Computed values

wurtzite aluminium nitride, complex formed by substitutional oxygen on the nitrogen site and substitutional hafnium on the aluminum site, charge +1, spin 1/2, about C1 symmetry, nucleus: Al with 4 N at 1.88 to 1.90 Å, 5.32 Å from the atom with the most spin by DD-PBE0 on HSE06 geometries -> ²⁷Al quadrupolar coupling constant 1.75 MHz, net unpaired spin inside the atomic Voronoi polyhedron 0.010 electrons
α-aluminum(III) oxide, complex formed by substitutional zirconium on the aluminum site and substitutional silicon on the aluminum site, charge -1, spin 1/2, about C1 symmetry, nucleus: Al with 6 O at 1.71 to 2.15 Å, 3.38 Å from the atom with the most spin by r2SCAN on HSE06 geometries (remark: this charge is never the stable one) -> ²⁷Al quadrupolar coupling constant -11.8 MHz, net unpaired spin inside the atomic Voronoi polyhedron 0.005 electrons